{"formula": "CoRu2Au", "sg": "P4/mmm", "xc": "PET-OMat-S (machine-learned potential)", "elastic constant C44 [GPa]": 113.3, "Poisson's ratio (Hill average)": 0.332, "longitudinal speed of sound in a polycrystal [km/s]": 4.840, "transverse speed of sound in a polycrystal [km/s]": 2.427, "elastic Debye temperature [K]": 336.2}
{"formula": "CsBrF2", "sg": "P63/mmc", "case": "on the lattice of CsIF2", "xc": "PET-MAD-S 1.6 (machine-learned potential)", "elastic constant C44 [GPa]": 0.49, "Poisson's ratio (Hill average)": 0.415, "longitudinal speed of sound in a polycrystal [km/s]": 2.144, "transverse speed of sound in a polycrystal [km/s]": 0.817, "elastic Debye temperature [K]": 85.88}
{"formula": "Ga3AgSr", "sg": "#107", "xc": "PET-OMat-S (machine-learned potential)", "elastic constant C44 [GPa]": 21.63, "Poisson's ratio (Hill average)": 0.314, "longitudinal speed of sound in a polycrystal [km/s]": 3.548, "transverse speed of sound in a polycrystal [km/s]": 1.847, "elastic Debye temperature [K]": 218.7}
{"formula": "TmRbSe2", "sg": "#166", "xc": "SevenNet-l3i5 (machine-learned potential)", "elastic constant C44 [GPa]": 18.87, "Poisson's ratio (Hill average)": 0.255, "longitudinal speed of sound in a polycrystal [km/s]": 3.345, "transverse speed of sound in a polycrystal [km/s]": 1.917, "elastic Debye temperature [K]": 202.9}